First-principles data

1. Hf₃FeRh₂GaAl₂ (No. 44): r2SCAN nearest neighbours (Fe–Al) 2.45 Å, nearest neighbours (Fe–Ga) 2.45 Å, nearest neighbours (Rh–Al) 2.62 Å, nearest neighbours (Hf–Rh) 2.75 Å
2. Ti₂PtAl₃ (No. 65): r2SCAN nearest neighbours (Pt–Al) 2.72 Å, nearest neighbours (Ti–Al) 2.76 Å
3. Li₂TaNbRu₂Ge₂ (No. 115): r2SCAN nearest neighbours (Li–Ge) 2.63 Å, nearest neighbours (Li–Nb) 2.63 Å, nearest neighbours (Ru–Ge) 2.63 Å, nearest neighbours (Ta–Ru) 2.63 Å
4. SrMg4In (Pmma): r2SCAN nearest neighbours (Mg–In) 2.81 Å, nearest neighbours (Sr–In) 3.28 Å
5. Na₃Th(PO₄)(P₂O₇) (No. 2): r2SCAN nearest neighbours (P–O) 1.50 Å, nearest neighbours (Na–O) 2.25 Å, nearest neighbours (Th–O) 2.34 Å
6. V₂RhPd₂Pt (No. 26): r2SCAN nearest neighbours (V–Rh) 2.60 Å, nearest neighbours (V–Pt) 2.62 Å, nearest neighbours (V–Pd) 2.68 Å, nearest neighbours (Pd–Pd) 2.71 Å
7. Sc4GeTe2S (P2/m): r2SCAN nearest neighbours (Sc–Ge) 2.66 Å, nearest neighbours (Sc–S) 2.66 Å, nearest neighbours (Sc–Te) 2.96 Å
8. AuRhTeO₆ (No. 163): r2SCAN nearest neighbours (Te–O) 1.95 Å, nearest neighbours (Rh–O) 2.00 Å, nearest neighbours (Au–O) 2.25 Å
9. C₁₀H₂₀O₂ (No. 4): r²SCAN+rVV10 nearest neighbours (H–O) 0.99 Å, nearest neighbours (C–H) 1.09 Å
10. Sr3PbSe4 (Pmmm): r²SCAN+rVV10 nearest neighbours (Sr–Se) 3.10 Å, nearest neighbours (Pb–Se) 3.11 Å
11. Li₂BaCaAs₂ (No. 164): r2SCAN nearest neighbours (Li–As) 2.64 Å, nearest neighbours (Li–Ca) 2.98 Å, nearest neighbours (Ba–As) 3.45 Å
12. VCrRuAl (F-43m): r2SCAN nearest neighbours (Cr–Al) 2.59 Å, nearest neighbours (V–Cr) 2.59 Å, nearest neighbours (V–Ru) 2.59 Å
13. Ag6ZnIn3 (P21/m): r2SCAN nearest neighbours (Ag–Ag) 2.81 Å, nearest neighbours (Ag–Zn) 2.82 Å, nearest neighbours (Ag–In) 2.87 Å
14. La₂RhCu₃As₄ (No. 115): r2SCAN nearest neighbours (Cu–As) 2.42 Å, nearest neighbours (Rh–As) 2.52 Å, nearest neighbours (La–Rh) 3.24 Å
15. Nb₆WPd (No. 139): r2SCAN nearest neighbours (Nb–Nb) 2.81 Å, nearest neighbours (Nb–Pd) 2.81 Å, nearest neighbours (Nb–W) 2.81 Å
16. SrAl2As2 (P63/mmc): r2SCAN nearest neighbours (Al–As) 2.54 Å, nearest neighbours (Sr–As) 3.13 Å
17. C15b GdMgNi₄: r2SCAN nearest neighbours (Ni–Ni) 2.43 Å, nearest neighbours (Mg–Ni) 2.88 Å, nearest neighbours (Gd–Ni) 2.89 Å
18. MnPtHfO₆ (No. 102): r²SCAN+U nearest neighbours (Mn–O) 1.91 Å, nearest neighbours (Pt–O) 2.00 Å, nearest neighbours (Hf–O) 2.04 Å
19. Co₃Ni (No. 11): r2SCAN nearest neighbours (Co–Co) 2.44 Å, nearest neighbours (Ni–Ni) 2.44 Å
20. C₂H₂BrN₃ (No. 61): r²SCAN+rVV10 nearest neighbours (H–N) 1.05 Å, nearest neighbours (C–H) 1.08 Å, nearest neighbours (C–N) 1.32 Å, nearest neighbours (C–Br) 1.87 Å
21. Sc₃PtIn₃Ge₂ (No. 189): r2SCAN nearest neighbours (In–Ge) 2.70 Å, nearest neighbours (Pt–In) 2.73 Å, nearest neighbours (Sc–Pt) 2.88 Å
22. TlSn2Br6 (C2/m): r²SCAN+rVV10 nearest neighbours (Sn–Br) 2.62 Å, nearest neighbours (Tl–Br) 3.28 Å
23. Y₃Ni₃Cu (No. 63): r2SCAN nearest neighbours (Ni–Ni) 2.46 Å, nearest neighbours (Ni–Cu) 2.47 Å, nearest neighbours (Y–Ni) 2.77 Å
24. LaNi₂Cu₉ (No. 141): r2SCAN nearest neighbours (Ni–Cu) 2.40 Å, nearest neighbours (La–Cu) 3.13 Å